Computed values

[r2SCAN] tetragonal CaMg4Ge2 (P42/mnm, No. 136): mean imaginary dielectric constant ε₂ due to interband transitions at wavelengths of 800 to 2500 nm = 23
[r2SCAN] Sc3CoGa3Si2 (P-62m): mean imaginary dielectric constant ε₂ due to interband transitions at wavelengths of 800 to 2500 nm = 17
[r2SCAN] tetragonal YbOs2P2 (I4/mmm, No. 139): mean imaginary dielectric constant ε₂ due to interband transitions at wavelengths of 800 to 2500 nm = 26
[r2SCAN] cubic PtIr5S8 (F-43m, No. 216): mean imaginary dielectric constant ε₂ due to interband transitions at wavelengths of 800 to 2500 nm = 19
[r2SCAN] orthorhombic Ti2TaB (Cmcm, No. 63): mean imaginary dielectric constant ε₂ due to interband transitions at wavelengths of 800 to 2500 nm = 38
[r2SCAN] rhombohedral Hf2V3Cr (R-3m, No. 166): mean imaginary dielectric constant ε₂ due to interband transitions at wavelengths of 800 to 2500 nm = 36
[r2SCAN] orthorhombic Y3Ni2Ge3 (Cmcm, No. 63): mean imaginary dielectric constant ε₂ due to interband transitions at wavelengths of 800 to 2500 nm = 26
[r2SCAN] Y3Ir2Ge3 (Cmcm): mean imaginary dielectric constant ε₂ due to interband transitions at wavelengths of 800 to 2500 nm = 26